First-principles data

When a neutral zirconium vacancy (next to 2 Y and 10 Zr) in YZr₁₁ (space group P6/mmm) (36 atoms per supercell) is calculated with DFT (r2SCAN), the N(E) within ~0.4 eV of EF is 1.206 states/eV per atom.
We ran DFT (r2SCAN) on Au substituting for In in rock-salt InP (space group Fm-3m) (1 in 27) (remark: doubtful) and found that its N(E) within ~0.4 eV of EF is 0.383 states/eV per atom.
We ran DFT (r2SCAN) on a neutral silver vacancy in MgLaAgSi₂ (space group I-4m2) (25 atoms per supercell) and found that its N(E) within ~0.4 eV of EF is 0.346 states/eV per atom.
When MnP-type PdGe (space group Pnma) is calculated with hybrid DFT (HSE06), the N(E) within ~0.4 eV of EF is 0.226 states/eV per atom.
We ran r2SCAN+SOC on tantalum incorporated on the germanium sublattice in dinickel germanide (space group P6₃/mmc) (25% Ta doping) and found that its N(E) within ~0.4 eV of EF is 0.624 states/eV per atom.
When a neutral gold antisite on the zinc site in Mg₂Sc₂Au₂AgZn (space group P-4m2) (32 atoms per supercell) is calculated with rMS-RPBEl, the N(E) within ~0.4 eV of EF is 0.501 states/eV per atom.
We ran DFT-PBEsol on cadmium incorporated on the copper sublattice in copper molybdate-III (space group P-1) (1/4 substitution) (remark: not the ground state) and found that its N(E) within ~0.4 eV of EF is 0.148 states/eV per atom, its spin polarization near EF is -7.90 %, its total magnetization of the cell is 2.954 Bohr magnetons and its largest atomic spin magnetic moment is 0.589 Bohr magnetons.
We ran DFT-PBEsol on a neutral Mo vacancy (site 5 of 6) in NbMo11Al4 (space group Amm2) (32-atom cell) and found that its N(E) within ~0.4 eV of EF is 0.577 states/eV per atom.
We ran hybrid DFT (HSE06) on Ge₁₅C (space group P1) and found that its N(E) within ~0.4 eV of EF is 0.033 states/eV per atom.
When a neutral chromium antisite on the cobalt site (site 4 of 4) in Hf₃CrCo₈ (space group R3m) (36 atoms per supercell) is calculated with DFT-PBEsol (remark: doubtful), the N(E) within ~0.4 eV of EF is 1.398 states/eV per atom, the spin polarization near EF is -10.86 %, the total magnetization of the cell is 18.97 Bohr magnetons and the largest atomic spin magnetic moment is 2.664 Bohr magnetons.
We ran HISS on tin incorporated on the indium sublattice in LaInAl (space group P31m) (1/9 substitution) and found that its N(E) within ~0.4 eV of EF is 0.447 states/eV per atom.
When Ni substituting for Pd in Pt5Pd3 (space group R-3m) (1 in 12) is calculated with DFT-PBEsol, the N(E) within ~0.4 eV of EF is 1.560 states/eV per atom, the spin polarization near EF is -6.35 % and the largest atomic spin magnetic moment is 0.906 Bohr magnetons.
When Zr₅NbFe₃Zn₃ (space group Cmm2) is calculated with DFT (r2SCAN), the N(E) within ~0.4 eV of EF is 0.692 states/eV per atom, the spin polarization near EF is 9.64 % and the largest atomic spin magnetic moment is 1.840 Bohr magnetons.
We ran DFT (r2SCAN) on O substituting for N (site 1 of 3) in Ta3V2N5 (space group P-6m2) (1 in 20) and found that its N(E) within ~0.4 eV of EF is 0.126 states/eV per atom.
When iron incorporated on the platinum sublattice (site 1 of 4) in CoPt₄Ni₃Si₈ (space group Pm) (1/8 substitution) is calculated with r2SCAN-L, the N(E) within ~0.4 eV of EF is 0.279 states/eV per atom.
We ran HSEsol on Ti₃CrAl₂C₂ (space group P3m1) and found that its N(E) within ~0.4 eV of EF is 0.310 states/eV per atom.
When a neutral molybdenum vacancy (site 1 of 4) in V₃Mo₅N₈ (space group P2/m) (32 atoms per supercell) is calculated with optB88-vdW, the N(E) within ~0.4 eV of EF is 0.434 states/eV per atom.
When famatinite-type Cu₃AsSe₄ is calculated with DFT (r2SCAN), the N(E) within ~0.4 eV of EF is 0.344 states/eV per atom.
When calcium incorporated on the strontium sublattice in orthorhombic SrCuO₂ (1/8 substitution) is calculated with DFT (r2SCAN), the N(E) within ~0.4 eV of EF is 0.174 states/eV per atom.
When a neutral germanium vacancy in Co₃Ga₃Ge (space group R-3m) (28 atoms per supercell) is calculated with hybrid DFT (HSE06), the N(E) within ~0.4 eV of EF is 0.282 states/eV per atom, the spin polarization near EF is 11.76 %, the total magnetization of the cell is 6.019 Bohr magnetons and the largest atomic spin magnetic moment is 0.676 Bohr magnetons.
We ran TM on BaIr2In9 (space group P6/mmm) and found that its N(E) within ~0.4 eV of EF is 0.247 states/eV per atom.
When neutral interstitial carbon in Ti₃Ta₂Ge₃ (space group P6₃/mcm) (32 atoms per supercell) is calculated with TM, the N(E) within ~0.4 eV of EF is 0.582 states/eV per atom.
When Mg₄Ag₂Cu (space group R-3m) is calculated with DFT-PBEsol, the N(E) within ~0.4 eV of EF is 0.329 states/eV per atom.
We ran HSE03 on a neutral Pt-on-Sn antisite in Pt6AgSn (space group P4/mmm) (32-atom cell) and found that its N(E) within ~0.4 eV of EF is 0.743 states/eV per atom.
When HfMoFe₄ (space group F-43m) is calculated with DFT (LDA), the N(E) within ~0.4 eV of EF is 1.545 states/eV per atom, the spin polarization near EF is -0.69 % and the largest atomic spin magnetic moment is 0.654 Bohr magnetons.
We ran BEEF-vdW on a neutral Ti vacancy in Zr4TiNbN6 (space group P3m1) (48-atom cell) and found that its N(E) within ~0.4 eV of EF is 0.342 states/eV per atom.
We ran r2SCAN+SOC on a neutral aluminum vacancy in CaIrGaAl (space group R3m) (52 atoms per supercell) and found that its N(E) within ~0.4 eV of EF is 0.403 states/eV per atom.
When a substitutional arsenic atom (site 2 of 2) in 4H hexagonal silver (1/36 substitution) is calculated with r2SCAN+rVV10, the N(E) within ~0.4 eV of EF is 0.268 states/eV per atom.
When Cu substituting for Ge (next to 4 Ge, 1 Nb, 5 Si and 4 Ti) in Ti3NbGe5Si3 (space group P2) (1 in 15) is calculated with optB88-vdW, the N(E) within ~0.4 eV of EF is 0.396 states/eV per atom.
We ran optPBE-vdW on HfZr₃CN₃ (space group Pm-3m) and found that its N(E) within ~0.4 eV of EF is 0.314 states/eV per atom.
We ran hybrid DFT (HSE06) on a neutral tin vacancy in La₉ScSn₂ (space group P4/mmm) (24 atoms per supercell) and found that its N(E) within ~0.4 eV of EF is 1.163 states/eV per atom.
When HfW₂TiO₈ (space group Cmm2) is calculated with DFT (r2SCAN), the N(E) within ~0.4 eV of EF is 0.329 states/eV per atom.